Computed values

| crystal | symmetry | system | theory | remark | result |
|---|---|---|---|---|---|
| MnCoZn | I4mm | - | r2SCAN+SOC | - | orbital contribution to the Mn magnetic moment with spins oriented along the c axis 0.013 Bohr magnetons; orbital contribution to the Zn magnetic moment with spins oriented along the c axis -0.002 Bohr magnetons; local orbital moment on Mn for spin quantisation along the a axis 0.013 Bohr magnetons; local orbital moment on Zn for spin quantisation along the a axis -0.002 Bohr magnetons |
| Hg3SiS2F6 | P-3m1 | - | r2SCAN+rVV10 | - | Hg-site V_zz -66.9 ×10²¹ V/m²; η of the EFG at Hg 0.29; Hg NQCC (absolute value) 626 MHz; highest nuclear quadrupole resonance frequency of mercury 317 MHz; Si-site V_zz 0.21 ×10²¹ V/m² |
| a-O60Sn20Zn20 | - | Mn_Sn center | HSE06 hybrid DFT | this method failed its lab check; a learned potential made the glass; often metastable | σ of ε(-1/-2) − E_VBM over sites 0.19 eV |
| Zr2VNi9 | P4/mmm | - | r2SCAN+SOC | - | local orbital moment on V for spin quantisation along the a axis -0.009 Bohr magnetons |
| LiCm2OsO6 | P21/c | - | r2SCAN meta-GGA | - | Os NQCC (absolute value) 69.0 MHz; highest nuclear quadrupole resonance frequency of osmium 35.8 MHz |
| AgSbF6 | Ia-3 | Ge_Sb center, in the growth that favours it most | r2SCAN with HSE06 band edges | further charges may be stable | formation energy at the VBM for charge state 0 0.05 eV |
| Dion–Jacobson layered perovskite CsBa2Ta3O10 | - | W_Ta center, site 2h at 0.5 0.5 0.21, in the growth that favours it most | r2SCAN with HSE06 band edges | further charges may be stable | defect formation energy at mid-gap -1.06 eV |
| Hf3O3N2 | Cm | C on N's site, site 2a at 0.62 0 0.69, in the growth that favours it most | r2SCAN with HSE06 band edges | further charges may be stable | formation energy at the VBM for charge state +2 0.04 eV |
| BN(110) (F-43m)/Bi2S3(100) (Pnma) | - | - | r2SCAN+rVV10 with HSE06 band edges | - | barrier height for electrons going from the substrate to the film 3.18 eV |
| Cs2Ba2(CO3)3 | I213 | - | r2SCAN meta-GGA | - | root-mean-square displacement of Cs along one axis at 0 K 0.049 Å; root-mean-square displacement of Ba along one axis at 0 K 0.040 Å; root-mean-square displacement of C along one axis at 0 K 0.057 Å; root-mean-square displacement of O along one axis at 0 K 0.074 Å |
| MnPt5Se | P4/mmm | - | r2SCAN+SOC | - | anisotropy constant K -0.58 MJ/m³; magnetocrystalline anisotropy energy -0.41 meV per magnetic atom |
| Ni2PtGe | I4/mcm | - | r2SCAN meta-GGA | - | Pt-site V_zz -21.1 ×10²¹ V/m²; η of the EFG at Pt 0.00 |
| MoPd5Au2 | I4/mmm | - | r2SCAN meta-GGA | - | Au NQCC (absolute value) 26.0 MHz; highest nuclear quadrupole resonance frequency of gold 13.0 MHz |
| Ni3AuN | Pm-3m | - | r2SCAN meta-GGA | - | CIELAB a* (+ red, − green) -2 |
| a-Hf33.33O66.67 | - | Pd_Hf center, mean over sites, Fermi level at the valence band's top, against fcc Pd and hcp Hf | r2SCAN meta-GGA | the same calculation in HSE06 failed its lab check; a learned potential made the glass | defect formation enthalpy in charge state -1 11.98 eV; defect formation enthalpy in charge state -2 13.34 eV; defect formation enthalpy in charge state -3 16.06 eV; defect formation enthalpy in charge state -4 18.92 eV |
| Ba4AgSbI2 | P2/m | - | r2SCAN+rVV10 | - | Fermi-level DOS including spin-orbit effects 0.54 per eV per atom |